crystal; space group; system; method; remark; ΔE_sub [eV]
Sc2SbTe; P4/mmm; P substituting for Te (P_{Te}), 1-in-8 replacement; r2SCAN+SOC; doubtful: it includes the strain energy of another functional's geometry; -1.00
IrRh5Al6; C2/m; Ga substituting for Al (Ga_{Al}) (next to 2 Ir and 6 Rh), 1-in-18 replacement; DFT (LDA); doubtful: it includes the strain energy of another functional's geometry; 0.95
K2S2O5; P21/m; H substituting for O (H_{O}) (site 1 of 3), 1-in-20 replacement; DFT (r2SCAN); -; 3.60
In4NP2As; P1; Fe substituting for In (site 3 of 4), 1 in 16; hybrid DFT (HSE06); doubtful: it includes the strain energy of another functional's geometry; 0.97
Ag2ZnSiTe4; I-42m; B substituting for Si (B_{Si}), 1-in-5 replacement; PET-OMAD-S (machine-learned potential); -; 1.03
RuB2; Pmmn; P substituting for B, 1 in 16; hybrid DFT (HSE06); doubtful: it includes the strain energy of another functional's geometry; 1.62
MgPt7Ge2Bi2; Fmmm; Sb substituting for Ge, 1 in 4; DFT (r2SCAN); -; -0.10
La2Au4Ga3Si; C222; In substituting for Au (In_{Au}) (site 1 of 3), 1-in-12 replacement; r2SCAN+D4+SOC; doubtful: it includes the strain energy of another functional's geometry; 0.26
ZrS3; P21/m; Co substituting for S (site 1 of 3), 1 in 24; vdW-DF-C09; doubtful: it includes the strain energy of another functional's geometry; 2.09
Cr23C6; Fm-3m; Si substituting for C (Si_{C}), 1-in-6 replacement; DFT (LDA); doubtful: it includes the strain energy of another functional's geometry; 2.00
Au5In9Sn; Cm; Zn substituting for Au (Zn_{Au}) (site 1 of 5), 1-in-15 replacement; DFT (r2SCAN); -; 0.89
Na2AgSbBr6; R3; S substituting for Br (site 1 of 2), 1 in 24; MACE-MPA-0 (machine-learned potential); -; 1.27
HfTiNiSi2; I-4m2; Nb substituting for Hf (Nb_{Hf}), 1-in-5 replacement; hybrid DFT (HSE06); -; 0.73
Mg3Y4Ir; P4/mmm; Lu substituting for Y (Lu_{Y}) (14-fold site), 1-in-16 replacement; DFT (PBEsol); -; 0.14
MgLa2Ga2; P4/mbm; Zn substituting for Ga (Zn_{Ga}), 1-in-12 replacement; DFT (PBEsol); -; 0.67
HfTi3C2N2; P4/mmm; Mo substituting for Ti (next to 4 C and 2 N), 1 in 12; SevenNet-l3i5 (machine-learned potential); -; 2.32
Sr3CoPtO6; R-3c; Al substituting for Pt (Al_{Pt}), 1-in-4 replacement; r2SCAN+rVV10; doubtful: it includes the strain energy of another functional's geometry; -6.57
Ba2ZnBi2; Cmc21; Sn substituting for Bi (Sn_{Bi}) (8-fold site), 1-in-12 replacement; r2SCAN+D3(BJ); -; 1.11
Na3Ca2TaO6; Fddd; Cl substituting for O (Cl_{O}) (site 1 of 2), 1-in-12 replacement; DFT (PBEsol); -; 4.05
Cd2Hg2Zn3Te7; Cm; As substituting for Te (As_{Te}) (site 2 of 7), 1-in-21 replacement; SevenNet-0 (machine-learned potential); -; 0.80
HfTiS2Se2; P3m1; Te substituting for S (site 2 of 4), 1 in 12; r2SCAN+D3(BJ); -; 1.62
ZrNbW4; F-43m; Sc substituting for Zr (Sc_{Zr}), 1-in-4 replacement; BLYP; doubtful: it includes the strain energy of another functional's geometry; -0.04
SrLaIr; P21/m; Pt substituting for Ir (Pt_{Ir}), 1-in-8 replacement; DFT (PBEsol); -; -1.06
ZrSnS2Te2; P3m1; Bi substituting for Sn (Bi_{Sn}) (next to 6 S), 1-in-8 replacement; rVV10; -; 0.29